DFT results

- gas-phase reaction TiCp(OiPr)3 → TiCp(OiPr)2 + OiPr: ωB97M(2)//PBE0-D3(BJ) (remark: not checked against measurements) bond dissociation enthalpy at 298 K 371.6 kJ/mol
- Si-terminated IrSi(011) slab with Pt substituted at one Si site 2.7 Å below the surface, indices refer to a cell with b < a < c: rev-vdW-DF2 (remark: this method missed its lab check on pure metals; reference state: a whole plane shifted sideways, so it may depend on the slab's size) segregation energy (from the like site 4.5 Å deep, negative if this site is favored) 0.17 eV
- gaseous GaH(OiPr), name: hydrido(isopropoxo)gallium: binary-encounter-Bethe (BEB) theory on Hartree-Fock orbitals with an ωB97M-V threshold (remark: not checked against measurements) total electron-impact ionization cross section at 50 eV 11.8 Å², total electron-impact ionization cross section at 70 eV 12.7 Å², total electron-impact ionization cross section at 100 eV 12.5 Å², total electron-impact ionization cross section at 200 eV 10.2 Å², total electron-impact ionization cross section at 500 eV 6.23 Å², total electron-impact ionization cross section at 1000 eV 3.88 Å²
- wurtzite-type GaN containing Hf at 18.8% of cation sites and charge-balancing cation vacancies at 6.25% of cation sites, cell and ions relaxed to zero stress, single Ga$_{36}$Hf$_{9}$N$_{48}$ SQS cell: HSE06 on r2SCAN+rVV10 geometries (remark: this method missed its lab check) calculated band gap (counting any defect levels) 2.13 eV
- c-In$_{2}$O$_{3}$, N-for-O substitution neighboring a vacancy on the In sublattice (N$_{O}$–V$_{In}$), charge +2, C1 symmetry, further mode above the host's phonon bands: the 2nd highest of 4, largest on an O with 3 In as neighbours: DFT-r2SCAN (remark: the defect has a further local mode, which wasn't calculated) harmonic wavenumber 673 cm-1
- rutile TiO2 with 2 Al for Ti and 1 O vacancy in 16 formula units, lowest arrangement found, (100) film at +2% biaxial strain, space group P1, the ideal rutile cell's axes, single domain at 0 K and fixed strain: r2SCAN+rVV10 with PBEsol's Born charges and ε∞ (remark: this method missed its lab check; the rutile cell can't hold a distortion that may lower it; the cell is polar, so this may be a frozen ferroelectric's response; undoped rutile TiO2 comes out much too soft) permittivity between fields of ±1 MV/cm (normal to the film) 81.1, polarization induced by 1 MV/cm (normal to the film, in the stiffer sense) 6.96 μC/cm², energy density stored at 1 MV/cm (normal to the film, in the stiffer sense) 3.45 J/cm³
- perovskite SrTiO$_{3}$:Ta,N (1 Ta_Ti + 1 N_O per 4 f.u.), most favorable arrangement found, cell and ions relaxed, space group P4, pseudo-cubic axes with a ≤ b ≤ c, monodomain fixed-strain response at 0 K: DFT-PBEsol (remark: the same calculation in r2SCAN+rVV10 missed its lab check; the cell is polar, so this may be a frozen ferroelectric's response; omits the quantum motion that keeps real SrTiO3 non-polar) permittivity between fields of ±1 MV/cm (along b) 153, polarization induced by 1 MV/cm (along b) 13.46 μC/cm², energy density stored at 1 MV/cm (along b) 5.64 J/cm³
- free pair of neutral sodium and zinc atoms, collision: head-on, energy: CM frame, electronic state: lowest found: scalar-relativistic ωB97M-V (remark: not checked against measurements) distance of closest approach (at 1 eV) 2.186 Å, distance of closest approach (at 3 eV) 1.835 Å, distance of closest approach (at 10 eV) 1.432 Å, distance of closest approach (at 30 eV) 1.133 Å, distance of closest approach (at 100 eV) 0.873 Å, distance of closest approach (at 300 eV) 0.647 Å
- gas-phase reaction HCl + SiH3OSiOSiH3 → SiHCl(OSiH3)2, second reactant: a molecular model of a twofold Si, which is a silylene; surface modeled: silica: transition-state theory with Eckart tunneling on PW6B95-D3(BJ)//ωB97X-D3(BJ) (remark: not checked against measurements) log10 of the rate constant in cm³ molecule⁻¹ s⁻¹ (100 °C, high-pressure limit) -19.1, log10 of the rate constant in cm³ molecule⁻¹ s⁻¹ (200 °C, high-pressure limit) -17.9, log10 of the rate constant in cm³ molecule⁻¹ s⁻¹ (300 °C, high-pressure limit) -17.0, log10 of the rate constant in cm³ molecule⁻¹ s⁻¹ (400 °C, high-pressure limit) -16.4
- gas-phase dissociative ionization e⁻ + ZnMe(GeH3) → ZnMe + GeH3⁺ + 2 e⁻: ωB97M-V//ωB97X-D3(BJ) (remark: not checked against measurements) thermochemical threshold energy at 0 K 10.80 eV
- reaction RhO(cod)* → Rh(cod)* + O* on Rh(111), cod: 1,5-cyclooctadiene: harmonic transition-state theory on r2SCAN+rVV10//rev-vdW-DF2 (remark: the same calculation in rev-vdW-DF2 missed its lab check on barriers; the slab's lower magnetic state isn't used) log10 of the forward rate constant in s⁻¹ (200 °C) 11.5, log10 of the forward rate constant in s⁻¹ (300 °C) 11.7, log10 of the forward rate constant in s⁻¹ (400 °C) 11.9, log10 of the backward rate constant in s⁻¹ (300 °C, per site at unit coverages) 10.4
- a-Al$_{2}$O$_{3}$ slab with 7.2 surface OH per nm², reaction O-[C4H12NSi]* + AlMe2(OiPr) → O-AlMe(OiPr)* + [C4H12NSi]Me (AlMe2(OiPr) = isopropoxodimethylaluminium) at a full inhibitor layer of bis(dimethylamino)dimethylsilane (bound by SiMe2(NMe2)2 + H* → SiC4H12N* + C2H7N; 1.8 per nm²), A = 1.11 nm², P = 10 Pa: transition-state theory on rev-vdW-DF2//r2SCAN+rVV10 (remark: not checked against measurements; one patch of a glass that a learned potential made; the slab has a lower form; with estimated vibrations) log10 of the net rate per site in s⁻¹, ignoring competing reactions (150 °C) -18.4, log10 of the net rate per site in s⁻¹, ignoring competing reactions (250 °C) -13.6, log10 of the net rate per site in s⁻¹, ignoring competing reactions (350 °C) -12.0
- alpha-quartz O$_{2}$Si, K at an interstitial site (K$_{i}$): DFT-HSE06 (remark: a lower state may be missing; a further charge may be stable; this method missed its lab check) highest stable charge 1 e, lowest stable charge 0.00 e
- (0001) face of ruthenium with 25% of its hcp hollows filled by oxygen in a 2×2 superstructure, Si atom (in H4NSi3; bonded to H and N, and to O and 2 Ru of the surface; one of 2 alike) of reacted trisilylamine (split into H4NSi3 (on O and Ru) and 5 × H (on Ru)), coverage 0.99 × 10¹⁴ cm⁻²: RPBE ΔSCF on r2SCAN+rVV10 geometries (remark: not checked against measurements; other products may be lower) core-level Si 2p3/2 binding-energy shift (relative to Si bonded to 3 H and N in gaseous SiH3(NSi2H6), after adding the adsorbate-free surface's work function) -1.12 eV
- reaction HiPr-amd* → iPr-amd* + H* on Al-terminated θ-CuAl2(001), HiPr-amd: N,N'-diisopropylacetamidine, iPr-amd: N,N'-diisopropylacetamidinate: rev-vdW-DF2 (remark: not checked against measurements) reaction energy (each species adsorbed separately) -0.16 eV
- O vacancy with two H inside, in amorphous InGaO (cation ratio In:Ga = 1:1), site mean: HSE06 (relaxed in HSE06) (remark: a learned potential made the glass; not checked against measurements; a larger cell would probably lower r2SCAN's barrier at some sites) lowest single-hop barrier (charge 0, from two H on metals to H2) 1.49 eV